First-principles data

We ran r2SCAN+D3(BJ) on a vanadium substitutional on molybdenum (next to 5 S and 1 Se) in monoclinic Mo₃S₅Se₃W (#6) (1 in every 6 substituted) and found that its lattice constant a is 5.580 Å, its b-axis length is 3.225 Å, its length of lattice vector c is 12.50 Å, its mean dopant–neighbour distance over the 6 closest atoms is 2.379 Å and its relative change in mean atomic volume is -0.950 %.